DFT results

Q: What does PET-OMat-S (machine-learned potential) give for SnLaMg (space group No. 69)?
A: The V/N is 29 Å³ per atom.

Q: What does HSE06 give for Pt substituting for Cu in Ba2CuO3 (space group Immm) (1 in 5)?
A: The D(E) averaged from about 0.4 eV below to about 0.4 eV above EF is 0.044 states/eV per atom.

Task: estimate the vdW-DF2 result for the (001) surface of K2MoO2S2 (space group C2/c) (12.3 Å film).
Answer: IP 6.2 eV

Task: estimate the r2SCAN result for Sn₂VBaF₈(110) (space group No. 2) (10.4 Å film) (remark: doubtful: the k-mesh, or the interpolation on it, may be too coarse).
Answer: net magnetization 0.2 μB/atom

Task: estimate the PBEsol result for pyrochlore iridate Y₂Ir₂O₇.
Answer: D(E) averaged from about 0.4 eV below to about 0.4 eV above EF 0.423 states/eV per atom

Q: What does optB86b-vdW give for iridium monoboride(11-20) (space group No. 187) (4.5 Å film)?
A: The work function φ is 5.6 eV.

Task: estimate the HSE06 result for ZnAg₂Pt₆ (space group No. 69).
Answer: enthalpy of formation -0.2 eV/atom

Task: estimate the HSEsol+SOC result for TiAl₂PbO₆(001) (space group No. 15) (11.1 Å film) (remark: doubtful: it includes the strain energy of another functional's geometry).
Answer: surface energy per unit area 1.0 J m-2